First-principles data

CaF2-type Al2Pt was studied in DFT (PBE), where its net magnetization equals 0.00 μB/atom.
Within DFT (PBE), hexagonal ZnLi2Si (No. 194) is found to have a net magnetization of 0.00 μB/atom.
Na2CdS2 (C2/c) was studied in DFT (r2SCAN), where its net magnetization equals 0.00 μB/atom.
orthorhombic PdK2I3Cl (No. 38) was studied in r²SCAN+rVV10, where its net magnetization equals 0.00 μB/atom.
rhombohedral YCaAgTe3 (No. 160) was studied in DFT (r2SCAN), where its net magnetization equals 0.00 μB/atom.
Within DFT (r2SCAN), tetragonal NiCuTl2Cl6 (No. 123) is found to have a net magnetization of 0.00 μB/atom.
Within DFT (PBE), monoclinic CuAgO2 (No. 12) is found to have a net magnetization of 0.00 μB/atom.
Within DFT (r2SCAN), monoclinic Be2NaCsF6 (No. 4) is found to have a net magnetization of 0.00 μB/atom.
monoclinic HgNO3 (No. 14) was studied in r²SCAN+rVV10, where its net magnetization equals 0.00 μB/atom.
Within DFT (PBE), Yb5As2Te (I4/mcm) is found to have a net magnetization of 0.00 μB/atom.
orthorhombic VO (No. 59) was studied in r²SCAN+rVV10, where its net magnetization equals 0.00 μB/atom.
Within hybrid DFT (HSE06), Ruddlesden–Popper Fe2Gd2SrO7 (No. 136) is found to have a net magnetization of 0.00 μB/atom.